First-principles data

[PBEsol on HSE06 geometries] beta-silicon nitride, C interstitial defect, charge 0, spin 1, about Cs symmetry, nucleus: N with 1 C at 1.40 Å, part of the defect and with the most spin: isotropic ¹⁴N hyperfine coupling a = 12.2 MHz, axial ¹⁴N hyperfine coupling b (A∥ = a + 2b) = -18.3 MHz, quadrupole coupling eQVzz/h of ¹⁴N = -1.54 MHz, net spin on the atom (in its Voronoi cell) = 1.383 electrons
[r²SCAN on HSE06 geometries] sinoite (disilicon dinitride oxide), missing N atom, charge -2, spin 1/2, about C1 symmetry, nucleus: N with 3 Si at 1.68 to 1.88 Å, 1.88 Å from the atom with the most spin (remark: in a test radical the isotropic part was over 25% off the all-electron value): isotropic ¹⁴N hyperfine coupling a = 40.9 MHz, axial ¹⁴N hyperfine coupling b (A∥ = a + 2b) = 1.78 MHz
[HSE] gallium nitride, Ga antisite on the N site, charge +2, spin 1, about C3v symmetry, nucleus: N with 4 Ga at 1.89 to 2.00 Å, 3.15 Å from the atom with the most spin, mean of 3 alike: isotropic ¹⁴N hyperfine coupling a = 1.27 MHz, axial ¹⁴N hyperfine coupling b (A∥ = a + 2b) = 0.26 MHz, quadrupole coupling eQVzz/h of ¹⁴N = -0.68 MHz, field-gradient asymmetry η = 0.88, net spin on the atom (in its Voronoi cell) = 0.012 electrons, net s spin on the atom (in its PAW sphere) = 0.001 electrons
[HSE] monoclinic hafnium oxide in P2₁/c, Al–N complex (Al(Hf)–N(O)), charge +1, spin 1/2, on the O site with 3 Hf at a mean 2.08 Å, about C1 symmetry, nucleus: N with 1 O at 1.37 Å, 1 Al at 1.88 Å and 1 Hf at 2.14 Å, part of the defect and with the most spin (remark: this charge is never the stable one): isotropic ¹⁴N hyperfine coupling a = 34.3 MHz, axial ¹⁴N hyperfine coupling b (A∥ = a + 2b) = 41.0 MHz, quadrupole coupling eQVzz/h of ¹⁴N = -6.01 MHz, field-gradient asymmetry η = 0.82, net spin on the atom (in its Voronoi cell) = 0.752 electrons, net s spin on the atom (in its PAW sphere) = 0.022 electrons
[PBEsol on HSE06 geometries] aluminum nitride, missing Al atom, charge 0, spin 3/2, about C3v symmetry, nucleus: N with 4 Al at 1.88 to 1.90 Å, 2.94 Å from the atom with the most spin, mean of 6 alike: isotropic ¹⁴N hyperfine coupling a = 0.69 MHz, axial ¹⁴N hyperfine coupling b (A∥ = a + 2b) = 0.77 MHz, quadrupole coupling eQVzz/h of ¹⁴N = 0.14 MHz, net spin on the atom (in its Voronoi cell) = 0.042 electrons
[PBEsol on HSE06 geometries] h-boron nitride, H–H complex (Hᵢ–Hᵢ), at the measured lattice, charge +1, spin 1/2, about Cs symmetry, nucleus: N with 1 H at 1.03 Å and 3 B at 1.52 to 1.56 Å, 2.28 Å from the atom with the most spin (remark: this charge is never the stable one): isotropic ¹⁴N hyperfine coupling a = 16.6 MHz, axial ¹⁴N hyperfine coupling b (A∥ = a + 2b) = 1.39 MHz, quadrupole coupling eQVzz/h of ¹⁴N = 1.54 MHz, net spin on the atom (in its Voronoi cell) = 0.024 electrons